Simulation summary

According to HSE, a (110) film of TiNbMnRu (about 9 Å thick, with Re for the outermost Mn) has a calculated band gap of 0.00 eV.
According to SevenNet-l3i5 (machine-learned potential), Pd4Au3In2 (space group C2/m) (remark: without LO-TO splitting) has a highest zone-center phonon frequency of 158 cm⁻¹.
At the r²SCAN level, Mn3Ir (space group Pm-3m) (remark: doubtful) shows a volume of 15.0 Å³ per atom.
According to BLYP, a (110)-oriented surface of La2IrPd (space group P4/mmm) (7.6 Å film) has a work function of 2.04 eV.